First-principles data

r²SCAN run on Sc4In2Al2ON7 (#8), intermediate pair configuration (remark: doubtful) finished: interaction energy of the pair (negative for attraction) = 0.307 eV
r²SCAN run on HfNi2Si2 (P4/nmm), (100) surface, 5.5 Å film finished: calculated band gap = 0.00 eV
HSE06 run on Fr3KBr4 (#65) finished: lattice constant a = 10.37 Å, lattice constant b = 14.61 Å, lattice constant c = 5.157 Å, density = 4.371 g/cm³, mean distance to the nearest neighbour = 3.577 Å, mean distance from Br to its 6 nearest neighbours = 3.657 Å
HSEsol run on YFBr2 (#71) finished: calculated smallest direct gap = 4.994 eV
LDA run on ZrTiN2 (P-3m1), (10-10) surface, 6.3 Å film (remark: doubtful) finished: density of states within about 0.2 eV of the Fermi level = 0.507 states/eV per atom
r²SCAN+rVV10 run on Zr2Pt9Sn (#123), Co at the Pt position (Co_Pt) (site 2 of 4), site fraction 1/18 (remark: doubtful: it includes the strain energy of another functional's geometry) finished: substitution energy = 1.30 eV
HSE06 run on Pb7S5Se2 (P-1) finished: calculated widest gap near the Fermi level = 0.841 eV, calculated gap between filled and empty levels = 0.841 eV
vdW-DF3-opt2 run on RhAuSn2 (#164) (remark: doubtful: it includes the strain energy of another functional's geometry) finished: formation energy = -0.32 eV per atom
SOGGA run on hcp Co (#194), substitutional As (As_Co), site fraction 1/36 (remark: doubtful: it includes the strain energy of another functional's geometry) finished: substitution energy = -0.42 eV
PBEsol run on Ti5GaSb2 (#140), neutral Ga vacancy (V_Ga), vs. pure elements, 32 atoms/cell finished: formation energy = 3.42 eV
PBEsol run on Ba2PdZn4Ge3 (C222), In substituting for Zn (site 1 of 3), 1 in 12 finished: density of states within about 0.4 eV of the Fermi level = 0.286 states/eV per atom
HISS run on YNi2Zn4, (100)-oriented film, around 10 Å in thickness, indices relative to the ordered structure's axes, outermost Zn exchanged for Mg finished: work function = 3.66 eV
PBEsol run on Co2Pd2Ni5 (#12) finished: shortest distance between two atoms = 2.423 Å
optB86b-vdW run on Sn3Te4 (#166), Bi at the Sn position (Bi_Sn) (site 2 of 2), site fraction 1/12 finished: density of states within about 0.4 eV of the Fermi level = 0.503 states/eV per atom
r²SCAN run on Sr6PtBi2 (P-62m) finished: density of states within about 0.2 eV of the Fermi level = 0.655 states/eV per atom
PET-OMat-S (machine-learned potential) run on V5S8 (C2/m), Sc substituting for V (site 1 of 3), 1 in 10 finished: substitution energy = -1.96 eV